Q: What does r²SCAN+rVV10 give for ScCe₃Rb₄Se₈ [No. 166]?
A: The site moments (Ce) is 1.01 μB.

Q: What does r2SCAN give for CuMnZr₆ [No. 139]?
A: The site moments (Mn) is 3.34 μB and the site moments (Cu) is -0.05 μB.

Task: estimate the r2SCAN result for MnGaSe3 [Pnma].
Answer: site moments (Mn) 3.97 μB

Q: What does r²SCAN+U give for RhFe₂Ba₃O₉ [No. 186]?
A: The site moments (Rh) is 1.17 μB.

Q: What does r²SCAN+U give for MnSrRb₂F₆ [No. 225]?
A: The site moments (Mn) is 4.26 μB.

Q: What does r²SCAN+U give for CrY₂SbO₇ [No. 74]?
A: The site moments (Cr) is 2.48 μB.

Q: What does r2SCAN give for BaY3Ru [Pmma]?
A: The site moments (Ba) is 0.10 μB and the site moments (Ru) is -0.03 μB.

Task: estimate the r2SCAN result for Pd₈NiCo₂ [No. 12].
Answer: site moments (Co) 2.31 μB and site moments (Ni) 1.16 μB

Task: estimate the r2SCAN result for TaMo2Cr [F-43m].
Answer: site moments (Ta) -0.06 μB and site moments (Cr) 0.35 μB

Q: What does r2SCAN give for Fe₃V₄Ti₂C₃ [No. 15]?
A: The site moments (Ti) is -0.15 μB.

Task: estimate the r²SCAN+rVV10 result for MnCe₂Rb₂Se₆ [No. 12].
Answer: site moments (Ce) 0.18 μB and site moments (Mn) 4.40 μB

Q: What does r2SCAN give for Cd₂BaF₇ [No. 139]?
A: The site moments (Cd) is 0.03 μB.

Task: estimate the r2SCAN result for Pt₉Mn₂Hf [No. 123].
Answer: site moments (Mn) 4.11 μB

Q: What does r²SCAN+U+rVV10 give for MnAgK₂Br₆ [No. 12]?
A: The site moments (Ag) is -0.18 μB and the site moments (Mn) is 4.28 μB.

Task: estimate the r²SCAN+U result for RbPuO₅As [No. 15].
Answer: site moments (Pu) 3.47 μB

Q: What does r2SCAN give for GaSc₅Sb₂ [No. 140]?
A: The site moments (Ga) is -0.06 μB and the site moments (Sb) is -0.05 μB.

Q: What does r2SCAN give for In₃TaTi₆ [No. 11]?
A: The site moments (Ta) is -0.08 μB.

Task: estimate the r²SCAN+U result for Cr₂CuBa₂F₁₄ [No. 15].
Answer: site moments (Cu) -0.88 μB and site moments (Cr) 1.69 μB

Q: What does r²SCAN+rVV10 give for OsY₇Br₁₂ [No. 148]?
A: The site moments (Os) is -0.06 μB.

Task: estimate the r2SCAN result for NbV2Fe3 [P4/mmm].
Answer: site moments (Nb) -0.24 μB and site moments (V) -1.33 μB

Task: estimate the r²SCAN+rVV10 result for InMnBa₂Te₅ [No. 36].
Answer: site moments (Mn) 4.23 μB

Q: What does r²SCAN+rVV10 give for Fr2Np2S5 [Cmce]?
A: The site moments (Np) is 2.97 μB.

Task: estimate the r2SCAN result for Ni₅Mn [No. 38].
Answer: site moments (Mn) 3.51 μB

Q: What does r2SCAN give for La5SnGe2 [I4/mcm]?
A: The site moments (Sn) is -0.05 μB and the site moments (Ge) is -0.05 μB.